bare (0001)-oriented ruthenium surface, surface Ru atom (bonded to 9 Ru, and to I of the adsorbate; level with the adsorbate-free surface's top heavy atom; one of 3 alike) beside reacted HI (split into I (on Ru) and H (on Ru)), areal coverage of 0.99 per square nanometer; r2SCAN ΔSCF on r2SCAN+rVV10 geometries (remark: its lab check passed, but had no case like this; other products may be lower); Ru 3d5/2 binding energy (referenced to the Fermi level, calibrated to one measured line) 279.70 eV; Ru 3d5/2 binding energy shift relative to the substrate peak -0.30 eV; Ru 3d5/2 CLS in the initial-state approximation, relative to the substrate peak -0.26 eV; final-state term of ΔEB(Ru 3d5/2) relative to the substrate peak -0.04 eV